Simulation summary

Nb2Mo2S7Se (P3m1), neutral sulfur-site vacancy (site 6 of 7), periodic cell with 36 atoms
functional: TM
mean density of states in a window of roughly ±0.4 eV centred on EF: 0.448 states/eV per atom

AgCu3Al6 (P3m1), lead replacing aluminum (site 2 of 6), on 1 of 18 sublattice sites
functional: r2SCAN+SOC
mean density of states in a window of roughly ±0.4 eV centred on EF: 0.275 states/eV per atom

CoNiCuSi (F-43m), gold replacing cobalt, on 1 of 8 sublattice sites
functional: LDA
mean density of states in a window of roughly ±0.4 eV centred on EF: 0.626 states/eV per atom
maximum site-projected spin moment: 0.001 Bohr magnetons

Nb3Se (Pm-3n)
functional: GFN1-xTB (tight binding)
mean density of states in a window of roughly ±0.4 eV centred on EF: 2.518 states/eV per atom

Pd6Ge2As (P31m), aluminum replacing germanium, on 1 of 12 sublattice sites
functional: PBEsol
remark: doubtful
mean density of states in a window of roughly ±0.4 eV centred on EF: 0.224 states/eV per atom

Mg4Pt2PdAu (R-3m), neutral gold-site vacancy, periodic cell with 32 atoms
functional: HSE06
mean density of states in a window of roughly ±0.4 eV centred on EF: 0.279 states/eV per atom

Ti4SnBiN2 (P-6m2), neutral Ti vacancy (site 1 of 2), 32-atom cell
functional: r2SCAN
mean density of states in a window of roughly ±0.4 eV centred on EF: 0.604 states/eV per atom

Fe2Pd8Sb (C2/m)
functional: HSE06
mean density of states in a window of roughly ±0.4 eV centred on EF: 0.390 states/eV per atom
spin polarisation in the vicinity of the Fermi level: -36.89 %
maximum site-projected spin moment: 3.759 Bohr magnetons